Calculated properties

Within DFT-PBEsol, W adatom (single) on W(110), top layer W_3Pd in composition (remark: not checked against measurements; the added element's arrangement is assumed) is found to have a lowest hopping diffusion barrier of 1.447 eV and an activation energy for adatom exchange with a surface atom of 0.960 eV.

a single Ir adatom on Mo(110) under 1.5% of biaxial tension was studied in RPBE (remark: not checked against measurements), where its lowest hopping diffusion barrier equals 0.708 eV.

Within RPBE, a single Mo adatom on Ru(1 ML, pseudomorphic)/Cu(111) (remark: not checked against measurements; the search for paths was incomplete; a saddle lies slightly off the traced path; the adatom is partly embedded, or the surface buckles under it; the added element's arrangement is assumed) is found to have a lowest hopping diffusion barrier of 0.258 eV.

Within RPBE, a single Ru adatom on fcc Co(100) (remark: the same calculation in r2SCAN+rVV10 missed its lab check on barriers) is found to have a lowest hopping diffusion barrier of 0.777 eV and an activation energy for adatom exchange with a surface atom of 1.018 eV.

Within DFT-PBEsol, a Ru monomer on Pd(100) (remark: the same calculation in r2SCAN+rVV10 missed its lab check on barriers) is found to have a lowest hopping diffusion barrier of 1.212 eV and an activation energy for adatom exchange with a surface atom of 0.489 eV.

Within RPBE, a single Cl adatom on bare cubic TaN(100), distorted (remark: the same calculation in r2SCAN+rVV10 missed its lab check on barriers; the program warned about an electronic state; a soft, vacancy-free slab, unlike the real crystal) is found to have a lowest hopping diffusion barrier of 0.415 eV and a second-lowest directional hopping barrier for surface diffusion of 0.583 eV.

an adsorbed Ru monomer on Cl-modified Rh(111) (¼ ML Cl) was studied in RPBE (remark: not checked against measurements; the adatom is metastable, as it's lower once it enters or rearranges the surface; it may sink or react before it hops; functionals disagree on its spin; the added element's arrangement is assumed), where its lowest hopping diffusion barrier equals 0.542 eV.

a single Co adatom on Ru(0001) with In in a quarter of its top layer was studied in DFT-PBEsol (remark: not checked against measurements; the added element's arrangement is assumed), where its lowest hopping diffusion barrier equals 1.135 eV and its activation energy for adatom exchange with a surface atom equals 1.704 eV.

a lone Ge adatom on H/Si(111) with every first-layer Si atom bearing one H was studied in DFT-PBEsol (remark: the same calculation in r2SCAN+rVV10 missed its lab check on barriers; it has partly or wholly broken a bond of the surface), where its lowest hopping diffusion barrier equals 0.793 eV.

Within r²SCAN+rVV10, a single Cu adatom on Mo(1 ML, pseudomorphic)/Ta(110) (remark: not checked against measurements; the added element's arrangement is assumed) is found to have a lowest hopping diffusion barrier of 0.290 eV.

a single Mn adatom on graphene was studied in rev-vdW-DF2 (remark: the same calculation in r2SCAN+rVV10 missed its lab check on barriers), where its lowest hopping diffusion barrier equals 0.040 eV.

Within RPBE, a single Ru adatom on bare NiAl(110) (remark: the same calculation in r2SCAN+rVV10 missed its lab check on barriers) is found to have a lowest hopping diffusion barrier of 0.507 eV.

a single Cu adatom on uncoated GaAs(110) was studied in DFT-PBEsol (remark: the same calculation in r2SCAN+rVV10 missed its lab check on barriers; the adatom is metastable, as it's lower once it enters or rearranges the surface), where its lowest hopping diffusion barrier equals 0.078 eV and its second-lowest directional hopping barrier for surface diffusion equals 0.933 eV.

an isolated ruthenium adatom on the (111) surface of iridium subjected to 1.5% tensile biaxial strain was studied in DFT-PBEsol (remark: not checked against measurements; functionals disagree on its spin), where its lowest hopping diffusion barrier equals 0.500 eV.

Within rev-vdW-DF2, B_1 on monolayer MoS2 (remark: the same calculation in r2SCAN+rVV10 missed its lab check on barriers; the adatom is metastable, as it's lower once it enters or rearranges the surface; it may sink or react before it hops) is found to have a lowest hopping diffusion barrier of 0.385 eV.

Within RPBE, a single Co adatom on bare Ti-terminated TiN(111) (remark: the same calculation in r2SCAN+rVV10 missed its lab check on barriers; functionals disagree on its spin; the slab's magnetism may be an artefact) is found to have a lowest hopping diffusion barrier of 0.135 eV.

Within RPBE, a single C atom adsorbed on the pristine β-Mo2N(001) surface (remark: the same calculation in r2SCAN+rVV10 missed its lab check on barriers) is found to have a lowest hopping diffusion barrier of 2.446 eV.

Within r²SCAN+rVV10, a single fluorine adatom on the bare NiSi(010) surface indexed in the Pnma setting with b as the smallest lattice parameter (remark: this method missed its lab check on barriers; the search for paths was incomplete; probably depends on the cell's size; the thin slab distorts; the surface is metastable, as it has a lower form) is found to have a lowest hopping diffusion barrier of 1.034 eV and a second-lowest directional hopping barrier for surface diffusion of 2.167 eV.

Within HSE06//r²SCAN+rVV10, a single H atom adsorbed on the pristine β-Si3N4(0001) surface (remark: the same calculation in r2SCAN+rVV10 missed its lab check on barriers; the surface is metastable, as it has a lower form) is found to have a lowest hopping diffusion barrier of 2.367 eV.

Within DFT-PBEsol, a single Ag adatom on monolayer WSe2 (remark: the same calculation in r2SCAN+rVV10 missed its lab check on barriers) is found to have a lowest hopping diffusion barrier of 0.076 eV.